DFT results

* MFM capacitor at V = 0 (film: Pca21 Hf0.5Zr0.5O2 (111), both electrodes: Ru (0001)), 6 cation planes thick, ordered alloy, hcp Ru strained to fit the film, abrupt single-domain model, polarization counted from cubic fluorite, with Zr in place of all the outermost cations at its top interface, polarized away from the top interface, at the interface that the polarization points away from: r2SCAN+rVV10 (remark: not checked against measurements) density of atomic contacts across the interface between film-side O and electrode-side Ru 11.0 per nm², minimum distance between O in the film and Ru in the electrode 1.98 angstrom, mean separation of film O and electrode Ru atoms in contact across the interface 2.18 angstrom, density of atomic contacts across the interface between film-side Zr and electrode-side Ru 33.1 per nm², minimum distance between Zr in the film and Ru in the electrode 2.97 angstrom, mean separation of film Zr and electrode Ru atoms in contact across the interface 3.45 angstrom